Simulation summary

At the HSE06 on r²SCAN geometries level, a Ga atom (neighbours O at 1.86, 1.93, 1.94 and 2.10 Å; H at 1.74 Å; nearest metal Zn at 3.14 Å; 1.74 Å from the defect) at interstitial H (charge -1; as H on metal; nearest metals Ga at 1.7 Å, Zn at 1.8 Å, Zn at 2.1 Å, Zn at 3.3 Å and Ga at 3.7 Å) in InGaZnO4 in a low-density amorphous state at 5.53 g/cm³ (remark: such values missed their lab check; a learned potential made the glass; usually not the lowest form at this charge; includes a lasting rearrangement of the glass) shows a quadrupole coupling C_Q of ⁷¹Ga of -7.9 MHz and a field-gradient asymmetry η of 0.49.